DFT results

DFT (r2SCAN) predicts that ordered RbNa0.5Li0.5ZnO2 in Cm, no. 8 has an average bond length from Li to its 4 closest atoms of 2.052 Å and an average bond length from Na to its 4 closest atoms of 2.221 Å.

DFT (r2SCAN) gives Na2Li3InO4 in C2, no. 5 an average bond length from Li to its 4 closest atoms of 2.032 Å and an average bond length from Na to its 4 closest atoms of 2.230 Å.